Computed values

tetragonal YNb2Ga2 (I4/mmm) | r2SCAN meta-GGA | N_4d(EF) of Y in states/(eV·Y atom): 0.60 | N_4d(EF) of Nb in states/(eV·Nb atom): 1.63 | N_4s(EF) of Ga in states/(eV·Ga atom): 0.056 | N_4p(EF) of Ga in states/(eV·Ga atom): 0.41
orthorhombic Cu3ZrSe4 (Amm2) | r2SCAN meta-GGA | N_3d(EF) of Cu in states/(eV·Cu atom): 0.46 | N_4d(EF) of Zr in states/(eV·Zr atom): 0.18 | N_4p(EF) of Se in states/(eV·Se atom): 0.51
orthorhombic Sc6NiIr5 (Cmmm) | r2SCAN meta-GGA | N_3d(EF) of Sc in states/(eV·Sc atom): 0.20 | N_3d(EF) of Ni in states/(eV·Ni atom): 0.60 | N_5d(EF) of Ir in states/(eV·Ir atom): 0.20
rhombohedral Y8Sn3Te4Se (R-3m) | r2SCAN+rVV10 | N_4d(EF) of Y in states/(eV·Y atom): 0.41 | N_5s(EF) of Sn in states/(eV·Sn atom): 0.002 | N_5p(EF) of Sn in states/(eV·Sn atom): 0.10 | N_5s(EF) of Te in states/(eV·Te atom): 0.002 | N_5p(EF) of Te in states/(eV·Te atom): 0.055 | N_4p(EF) of Se in states/(eV·Se atom): 0.040
Ca2FeIr4Si3 (P-4m2) | r2SCAN meta-GGA | N_3d(EF) of Ca in states/(eV·Ca atom): 0.21 | N_3d(EF) of Fe in states/(eV·Fe atom): 0.53 | N_5d(EF) of Ir in states/(eV·Ir atom): 0.25 | N_3p(EF) of Si in states/(eV·Si atom): 0.23
rhombohedral V6Mo (R-3) | r2SCAN meta-GGA | N_3d(EF) of V in states/(eV·V atom): 1.28 | N_4d(EF) of Mo in states/(eV·Mo atom): 0.46
BiInSe2 (C2/m) | r2SCAN+rVV10 | N_6s(EF) of Bi in states/(eV·Bi atom): 0.00 | N_6p(EF) of Bi in states/(eV·Bi atom): 0.055 | N_5s(EF) of In in states/(eV·In atom): 0.003 | N_5p(EF) of In in states/(eV·In atom): 0.00 | N_4p(EF) of Se in states/(eV·Se atom): 0.012
tetragonal BaNi2InSn (P4/nmm) | r2SCAN meta-GGA | N_5d(EF) of Ba in states/(eV·Ba atom): 0.64 | N_3d(EF) of Ni in states/(eV·Ni atom): 0.69 | N_5s(EF) of In in states/(eV·In atom): 0.048 | N_5p(EF) of In in states/(eV·In atom): 0.83 | N_5s(EF) of Sn in states/(eV·Sn atom): 0.049 | N_5p(EF) of Sn in states/(eV·Sn atom): 0.67
ScZrCo (Cm) | r2SCAN meta-GGA | N_3d(EF) of Sc in states/(eV·Sc atom): 0.79 | N_4d(EF) of Zr in states/(eV·Zr atom): 0.91 | N_3d(EF) of Co in states/(eV·Co atom): 0.39
orthorhombic Ti6Rh5Pt (Immm) | r2SCAN meta-GGA | N_3d(EF) of Ti in states/(eV·Ti atom): 1.21 | N_4d(EF) of Rh in states/(eV·Rh atom): 0.40 | N_5d(EF) of Pt in states/(eV·Pt atom): 0.27
monoclinic Ta6W3Ru (P2_1/m) | r2SCAN meta-GGA | N_5d(EF) of Ta in states/(eV·Ta atom): 0.44 | N_5d(EF) of W in states/(eV·W atom): 0.45 | N_4d(EF) of Ru in states/(eV·Ru atom): 0.24
tetragonal Zr4GaP (P4/mcc) | r2SCAN meta-GGA | N_4d(EF) of Zr in states/(eV·Zr atom): 0.61 | N_4s(EF) of Ga in states/(eV·Ga atom): 0.013 | N_4p(EF) of Ga in states/(eV·Ga atom): 0.27 | N_3p(EF) of P in states/(eV·P atom): 0.11
tetragonal BaV2P2 (I4/mmm) | r2SCAN meta-GGA | N_5d(EF) of Ba in states/(eV·Ba atom): 0.093 | N_3d(EF) of V in states/(eV·V atom): 0.16 | N_3p(EF) of P in states/(eV·P atom): 0.023
Y4Ir7Si6 (Im-3m) | r2SCAN meta-GGA | N_4d(EF) of Y in states/(eV·Y atom): 0.47 | N_5d(EF) of Ir in states/(eV·Ir atom): 0.29 | N_3p(EF) of Si in states/(eV·Si atom): 0.23
orthorhombic Ir6Zn5Ge (Cmmm) | r2SCAN meta-GGA | N_5d(EF) of Ir in states/(eV·Ir atom): 0.43 | N_3d(EF) of Zn in states/(eV·Zn atom): 0.022 | N_4s(EF) of Ge in states/(eV·Ge atom): 0.025 | N_4p(EF) of Ge in states/(eV·Ge atom): 0.14
tetragonal Pt5InGa (P4/mmm) | r2SCAN meta-GGA | N_5d(EF) of Pt in states/(eV·Pt atom): 0.65 | N_5s(EF) of In in states/(eV·In atom): 0.18 | N_5p(EF) of In in states/(eV·In atom): 0.17 | N_4s(EF) of Ga in states/(eV·Ga atom): 0.046 | N_4p(EF) of Ga in states/(eV·Ga atom): 0.38